r2SCAN+rVV10 gives the (10-11) surface of Co2Ni2Cu (R-3m) (8.5 Å film) a density of states within about 0.2 eV of the Fermi energy of 0.837 states/eV per atom, an electron spin polarization in an energy window around EF of -64.29 % and a largest atomic spin magnetic moment of 2.049 μ_B. PBEsol gives TiAl (Pmmm) a density of states within about 0.2 eV of the Fermi energy of 0.958 states/eV per atom. LDA predicts that a sheet of 2H-tantalum disulfide (P6_3/mmc) (3 ML) has a density of states within about 0.2 eV of the Fermi energy of 0.747 states/eV per atom. vdW-DF-cx gives trigonal hafnium ditelluride (HfTe2) (P-3m1) a density of states within about 0.2 eV of the Fermi energy of 0.301 states/eV per atom and an average vF of 5.190 10⁵ m/s.